* Cu [Fm-3m, #225], P–vacancy complex, vacancies in equilibrium, under 1 bar each of PH3 and H2, if no compound forms: r2SCAN (remark: not checked against measurements; beyond the dilute limit, so only a formal value) log10 of the phosphorus solubility (atoms per host atom) at 100 °C 1.5, log10 of the phosphorus solubility (atoms per host atom) at 400 °C 1.5, log10 of the phosphorus solubility (atoms per host atom) at 800 °C 1.6
* Mo [Im-3m, #229], P–vacancy complex, vacancies in equilibrium, under 1 bar each of PH3 and H2, if no compound forms: PBEsol on rescaled r2SCAN geometries (remark: not checked against measurements; beyond the dilute limit, so only a formal value) log10 of the phosphorus solubility (atoms per host atom) at 100 °C 8.0, log10 of the phosphorus solubility (atoms per host atom) at 400 °C 5.1, log10 of the phosphorus solubility (atoms per host atom) at 800 °C 4.0